DD-RSH-CAM predicts that P_{i} in AlSb has a distance from the P atom to its nearest neighbour, Al (charge +1) of 2.24 Å and a distance from the P atom to its nearest neighbour, Al (charge -1) of 2.27 Å.
HSE06 gives P_{i} in Al5Y3O12 garnet (remark: the guest may have taken a host atom's site) a distance from the P atom to its nearest neighbour, Al (charge -3) of 2.19 Å.
r2SCAN predicts that P on O's site in α-Al2O3 [R-3c] has a distance from the P atom to its nearest neighbour, Al (charge -1) of 2.08 Å and a displacement of the P atom from the lattice site (charge -1) of 0.13 Å.